Crystal, Symmetry, Theory, Remark, Result
PuNiF₆, "R3̄, no. 148", r2SCAN+U, -, magnetic moment on the nickel atom -1.76 μB; magnetic moment on the plutonium atom 3.50 μB
NaO₄, "P4/mbm, no. 127", HSE, -, theoretical band-gap energy 1.39 eV
C₁₃H₁₁NOS, "P2₁, no. 4", r2SCAN+rVV10, -, theoretical min. direct gap 3.65 eV
YPt2In3, P6/mmm, r²SCAN, "metallic, and in good metals electrons carry most of the heat", bulk/shear modulus ratio 2.58; P-wave velocity VP 3.99 km s⁻¹; vt 2.01 km s⁻¹; average elastic wave velocity vm 2.26 km s⁻¹; T_Debye 243 K; lower limit of lattice thermal conductivity 0.58 W/(m K)
Ni₂LaAsN, "Cmcm, no. 63", r²SCAN, -, bulk modulus B0 148 GPa
Sn₃AgPd₄La₂, "P4̄m2, no. 115", r²SCAN, -, bulk resistivity times mean free path along the axis where the product is largest 24.6 ×10⁻¹⁶ Ω m²
CoF₂, "Pa3̄, no. 205", r2SCAN+U, -, m*_DOS (electrons) 4.4 m_0; NC (300 K) 2.3e+20 cm^-3; spacing of the two lowest conduction bands in the spin channel of the CBM 0.00 eV; effective hole mass 12 m_0; effective hole mass for density of states calculations 21 m_0; Nv at room temperature 2.4e+21 cm^-3
ZrRuPt2, P4/mmm, r²SCAN, -, Zr 4d orbital occupancy per atom 3.0; band center ε_4d − EF of occupied Zr states -3.17 eV; Ru 4d orbital occupancy per atom 7.4; band center ε_4d − EF of occupied Ru states -2.10 eV; Pt 5d orbital occupancy per atom 8.8; band center ε_5d − EF of occupied Pt states -3.90 eV